DFT-PBEsol gives YLu2TaO7 in Cmcm an average high-frequency dielectric constant of 4.755 and a zero-frequency electronic refractive index (directional average) of 2.180. DFT-PBEsol gives AlScTe$_{3}$ in P2$_{1}$/m (remark: doubtful) an average high-frequency dielectric constant of 9.089 and a zero-frequency electronic refractive index (directional average) of 3.015.